Simulation summary

Crystal & Space group & Theory & Result & measured \\
\hline
monoclinic Al5 Li1 Sb4 Te2 & #5 & r²SCAN & ρ 4.14 g cm⁻³; E_compound − E_competing phases 38 meV atom⁻¹; E_coh 3.28 eV/atom & - \\
tetragonal Al5 Mn1 Si1 Ta1 & #123 & r²SCAN & ρ 5.67 g cm⁻³; E_compound − E_competing phases 98 meV atom⁻¹; E_coh 4.44 eV/atom; DOS(E_F) 0.34 per eV per atom & - \\
hexagonal Al1 Nb1 O3 & #187 & r²SCAN & ρ 5.50 g cm⁻³; E_compound − E_competing phases 0 meV atom⁻¹; E_coh 6.66 eV/atom & - \\
orthorhombic Co2 Rh1 & #63 & r²SCAN & ρ 10.20 g cm⁻³; E_compound − E_competing phases 34 meV atom⁻¹; E_coh 4.95 eV/atom; DOS(E_F) 0.79 per eV per atom & - \\
Mg11Ni24VO36 & Cmmm & r2SCANh & ρ 5.84 g cm⁻³; E_compound − E_competing phases 18 meV atom⁻¹ & - \\
hexagonal As3 Ca2 Cu1 Ga2 & #187 & r2SCAN+rVV10 & ρ 4.87 g cm⁻³; E_compound − E_competing phases 11 meV atom⁻¹; E_coh 3.81 eV/atom & - \\
tetragonal Hf2 Si2 Zr1 & #127 & r²SCAN & ρ 9.21 g cm⁻³; E_compound − E_competing phases 23 meV atom⁻¹; E_coh 6.40 eV/atom; DOS(E_F) 0.68 per eV per atom & - \\
orthorhombic Bi1 C1 Y3 & #65 & r²SCAN & ρ 6.66 g cm⁻³; E_compound − E_competing phases -4 meV atom⁻¹; E_coh 5.16 eV/atom; DOS(E_F) 0.50 per eV per atom & - \\
corundum-type Mg4Ta2O9 & P-3c1 & r²SCAN & ρ 6.22 g cm⁻³; E_compound − E_competing phases -24 meV atom⁻¹; E_coh 6.31 eV/atom & - \\
rhombohedral Sb2 Se2 Te1 & #166 & r2SCAN+rVV10 & ρ 6.07 g cm⁻³; E_compound − E_competing phases 47 meV atom⁻¹; E_coh 2.89 eV/atom & - \\
δ-Pd2Al3 & - & r2SCAN+rVV10 & ρ 6.18 g cm⁻³; E_compound − E_competing phases -34 meV atom⁻¹; E_coh 4.81 eV/atom; DOS(E_F) 0.22 per eV per atom & density = 6.132 g/cm³ (X-ray) \\
TlBiO3 & R-3 & vdW-DF3-opt2 & ρ 8.11 g cm⁻³; E_compound − E_competing phases 156 meV atom⁻¹ & - \\
trigonal Br1 Mg2 P7 & #162 & r²SCAN & ρ 1.98 g cm⁻³; E_compound − E_competing phases 100 meV atom⁻¹; E_coh 3.30 eV/atom & - \\
trigonal Ir2 O6 Y1 & #162 & r²SCAN & ρ 8.43 g cm⁻³; E_compound − E_competing phases 70 meV atom⁻¹; E_coh 5.59 eV/atom & - \\
trigonal Ge1 Ni3 Si5 & #164 & r²SCAN & ρ 5.35 g cm⁻³; E_compound − E_competing phases 37 meV atom⁻¹; E_coh 4.88 eV/atom; DOS(E_F) 0.28 per eV per atom & - \\
Ba3SnSi3Se & R3c & r2SCAN+rVV10 & ρ 4.42 g cm⁻³; E_compound − E_competing phases 82 meV atom⁻¹; E_coh 4.33 eV/atom & - \\
orthorhombic Al1 As1 Cd1 S1 & #31 & r²SCAN & ρ 4.29 g cm⁻³; E_compound − E_competing phases -27 meV atom⁻¹; E_coh 3.37 eV/atom & - \\
monoclinic Ni3 P4 Ta4 & #6 & r²SCAN & ρ 11.45 g cm⁻³; E_compound − E_competing phases 25 meV atom⁻¹; E_coh 6.19 eV/atom; DOS(E_F) 0.13 per eV per atom & - \\
K6In2NHS5 & P1 & r2SCAN+rVV10 & ρ 2.61 g cm⁻³; E_compound − E_competing phases 12 meV atom⁻¹; E_coh 3.30 eV/atom & - \\
tetragonal Ag1 Ba4 F4 K1 Na2 Te4 & #111 & r2SCAN+rVV10 & ρ 5.05 g cm⁻³; E_coh 4.22 eV/atom & - \\
trigonal As2 Cd2 Ra1 & #164 & r2SCAN+rVV10 & ρ 7.04 g cm⁻³; E_compound − E_competing phases -85 meV atom⁻¹; E_coh 2.83 eV/atom & - \\
tetragonal F2 Hg1 & #136 & r2SCAN+rVV10 & ρ 8.10 g cm⁻³; E_compound − E_competing phases 80 meV atom⁻¹; E_coh 2.42 eV/atom & F2 Hg1 (Fm-3m): cohesive energy = 2.25 eV per atom (heats of formation) \\
KAgIn2S4 & I-42m & r2SCAN+rVV10 & ρ 3.89 g cm⁻³; E_compound − E_competing phases 113 meV atom⁻¹; E_coh 3.45 eV/atom & - \\
Mg4Te2SeS & I-42m & r2SCAN+rVV10 & ρ 3.38 g cm⁻³; E_compound − E_competing phases 55 meV atom⁻¹; E_coh 3.51 eV/atom & - \\
orthorhombic B6 V5 & #65 & r²SCAN & ρ 5.59 g cm⁻³; E_compound − E_competing phases 4 meV atom⁻¹; E_coh 6.39 eV/atom; DOS(E_F) 0.34 per eV per atom & - \\
Zr4NbC5 & I4/mmm & r²SCAN & ρ 6.78 g cm⁻³; E_compound − E_competing phases 17 meV atom⁻¹; E_coh 7.66 eV/atom; DOS(E_F) 0.21 per eV per atom & - \\
AuScO2 & P63/mmc & r²SCAN & ρ 8.24 g cm⁻³; E_compound − E_competing phases 15 meV atom⁻¹; E_coh 5.69 eV/atom & - \\
Hf3Ti3C2N3 & Cm & GGA-PBEsol & ρ 9.63 g cm⁻³; E_compound − E_competing phases 52 meV atom⁻¹; DOS(E_F) 0.32 per eV per atom & - \\
orthorhombic Ba3 Ge2 Pd1 & #63 & r²SCAN & ρ 5.60 g cm⁻³; E_compound − E_competing phases 64 meV atom⁻¹; E_coh 3.66 eV/atom; DOS(E_F) 0.29 per eV per atom & - \\
CdS2 & P21/c & r2SCAN+rVV10 & ρ 4.63 g cm⁻³; E_compound − E_competing phases 33 meV atom⁻¹; E_coh 2.99 eV/atom & - \\
tetragonal La1 Mo6 O12 & #87 & HSE & ρ 7.17 g cm⁻³ & - \\
orthorhombic Sc2 Se4 Sn1 & #62 & r2SCAN+rVV10 & ρ 5.14 g cm⁻³; E_compound − E_competing phases 33 meV atom⁻¹; E_coh 4.76 eV/atom & - \\